Simulation summary

1. BaSrCa2Pt [P4/mmm]: r²SCAN volume 41 Å³/atom